- BiTe (space group F-43m): OFR2 E − E_rocksalt 328.1 meV/atom